Simulation summary

According to AM05, CuSn (P21/m) has a density of states N(E) averaged over approximately E_F ± 0.2 eV of 0.343 states/eV per atom and a ⟨v_F⟩ of 10.38 10⁵ m/s. According to PBEsol, Sr2Ir2InSi (P4mm) has an E_f of -0.52 eV per atom. According to PET-MAD-S 1.6+D3(BJ) (machine-learned potential), Zn3SeTe2 (I-4m2) (remark: without LO-TO splitting) has a maximum zone-center phonon frequency (no LO-TO splitting) of 208 1/cm. According to r²SCAN-L, Pt2CuAs (Fm-3m) has a density of states N(E) averaged over approximately E_F ± 0.2 eV of 0.662 states/eV per atom and a ⟨v_F⟩ of 4.802 10⁵ m/s.